Calculated properties

At the r²SCAN level, an In atom (bonded to 5 O; to 6 O without the defect; 3.32 Å from the defect) at an O vacancy holding two H (charge 0; as two H on metals; the missing O was bonded to 3 In and 1 Ga; nearest metals In at 2.1 Å, Ga at 2.2 Å, In at 2.3 Å, In at 2.4 Å and In at 3.3 Å) in amorphous InGaO_x (In/Ga = 3/1) (remark: not checked against measurements; a learned potential made the glass; with the core hole its sign may differ) shows an In 1s BE shift (initial state only) vs. mean In BE of the defect-free film of 0.10 eV and a ΔEB(In 1s, initial state) with respect to the same site in the defect-free cell of 0.05 eV. At the r²SCAN+rVV10 level, ZrO₂ (polar orthorhombic, No. 29) doped with Ca and W on 3.12% and 3.12% of the cation sites respectively (0 GPa, one Zr₃₀CaWO₆₄ quasirandom supercell, spatially uniform +P to −P switching, cross-plane oxygen motion through Pbcm) shows an average displacement of the anions with respect to the cations of 0.703 angstrom and an effective charge of an anion over its travel of -2.02 e. According to RPBE on r²SCAN geometries, a Pd substitutional on Al (PdAl) in Mo₃Al (space group Pm3̄n, No. 223) (remark: not checked against measurements) has a solution energy of Pd relative to bulk Pd and bulk Al of 1.31 eV. At the PW6B95-D3(BJ)//ωB97X-D3(BJ) level, the InClF₂···SiCl₃F product complex formed by gas-phase ligand exchange between InF₃ and SiCl₄ (total electron spin 0) (remark: not checked against measurements) shows a relative enthalpy at 298 K (vs. separated reactants) of -148.7 kJ/mol.